Task: estimate the r2SCAN+rVV10 result for SrO (strontium oxide) in No. 194.
Answer: heat of formation -3.01 eV/atom
In the lab, SrO (NaCl type, Fm-3m) shows a formation enthalpy of -592 kJ/mol (298 K).

Q: What does DFT-PBEsol give for InCaSe₂ in No. 129 (wavelength: 633, thickness: 10)?
A: The plasma energy (minimum over polarisation directions) is 0.72 eV, the optical transmission window width above the lowest-energy plasmon is 0.14 eV, the optical reflectance for 633 nm light is 21 %, the plasmonic figure of merit −ε′/ε″ at 633 nm is 0.00, the perceptual lightness L* is 61 and the CIELAB a* is -5.

Q: What does r2SCAN+rVV10 give for In₃Hf₂CCl₂ in No. 164?
A: The calculated density is 7.34 g/cm3, the energy above the lowest-energy combination of other phases is 57 meV per atom, the cohesive energy (E_coh) is 4.98 eV/atom and the D(E_F) is 0.27 per eV per atom.

Q: What does hybrid DFT (HSE06) give for TiLuNa₃O₅ in No. 12?
A: The atomic volume is 11.9 Å³/atom.

Q: What does DFT (r2SCAN) give for ZrInTe₂ in No. 166?
A: The calculated density is 6.43 g/cm3, the cohesive energy (E_coh) is 3.85 eV/atom and the D(E_F) is 0.624 per eV per atom.

Task: estimate the DFT (r2SCAN) result for YAg in Pm-3m.
Answer: net magnetic moment μ 0.00 Bohr magnetons per atom

Task: estimate the r2SCAN+rVV10 result for ZnTe in Pm-3m.
Answer: heat of formation 0.27 eV/atom
As measured, ZnTe (F-43m) has a formation enthalpy of -117.6 kJ/mol.

Task: estimate the r2SCAN+rVV10 result for Y2CoTe6 in Amm2.
Answer: net magnetic moment μ 0.00 Bohr magnetons per atom

Task: estimate the r2SCAN+rVV10 result for BaGe₅ in No. 74.
Answer: heat of formation -0.22 eV/atom

Q: What does DFT (r2SCAN) give for Pt₂TaLi in No. 139?
A: The heat of formation is -0.70 eV/atom.

Task: estimate the DFT (r2SCAN) result for Pb₂BaF₆ in No. 139.
Answer: calculated density 6.79 g/cm3, energy above the lowest-energy combination of other phases 6 meV per atom and cohesive energy (E_coh) 4.53 eV/atom

Q: What does r2SCAN+rVV10 give for Mg₃Si₆P₈ in No. 212?
A: The net magnetic moment μ is 0.00 Bohr magnetons per atom.

Q: What does r2SCAN+rVV10 give for ScTlTe₂ in No. 166?
A: The atomic volume is 31.1 Å³/atom.

Q: What does vdW-DF-cx give for Ag₂BrCl in No. 38?
A: The heat of formation is -0.37 eV/atom.

Task: estimate the DFT (r2SCAN) result for NbCoSi in Pnma.
Answer: atomic volume 13.2 Å³/atom

Q: What does DFT (r2SCAN) give for BiO(IO₃) (bismuth oxyiodate) in No. 29?
A: The ε_inf is 5.28.